Calculated properties

Task: estimate the transition-state theory on HSE06-D3(BJ)//r2SCAN+rVV10 result for the reaction Ge-H* + Ru(EtCp)2 → Ge-Ru(EtCp)* + EtCpH (Ru(EtCp)2 = bis(ethylcyclopentadienyl)ruthenium) on Ge(100)-2×1:H, with a single H on every dimer atom (1.28 nm² surface unit cell, gas-phase pressure of 10 Pa) (remark: r2SCAN+rVV10 missed its lab check on sticking probabilities; a lower path may exist; with estimated vibrations).
Answer: base-10 logarithm of the per-site net rate in s⁻¹ at 150 °C, assuming no competing reactions -17.6, base-10 logarithm of the per-site net rate in s⁻¹ at 250 °C, assuming no competing reactions -13.4, base-10 logarithm of the per-site net rate in s⁻¹ at 350 °C, assuming no competing reactions -10.5 and base-10 logarithm of the per-site net rate in s⁻¹ at 450 °C, assuming no competing reactions -8.5